{"compound": "SiH3OH(a) → SiH3(a) + OH(a) on the molybdenum (110) surface", "method": "harmonic transition-state theory on optB88-vdW//rev-vdW-DF2", "remark": "the same calculation in rev-vdW-DF2 missed its lab check on barriers; it probably has a faster way to split", "log10(k_f/s⁻¹) at 200 °C": 6.4, "log10(k_f/s⁻¹) at 300 °C": 7.5, "log10(k_f/s⁻¹) at 400 °C": 8.3, "log10(k_rev/s⁻¹) at 300 °C, per site at unit coverages": 4.6, "reactive sticking coefficient at 300 °C (log10)": 0.0}
{"compound": "H2* dissociation to 2 H* on Ru(10-15)", "method": "harmonic transition-state theory on r2SCAN+rVV10//rev-vdW-DF2", "remark": "the same calculation in rev-vdW-DF2 missed its lab check on barriers; it probably has a faster way to split", "log10(k_f/s⁻¹) at 200 °C": 12.7, "log10(k_f/s⁻¹) at 300 °C": 12.8, "log10(k_f/s⁻¹) at 400 °C": 12.8, "log10(k_rev/s⁻¹) at 300 °C, per site at unit coverages": 6.8, "reactive sticking coefficient at 300 °C (log10)": 0.0}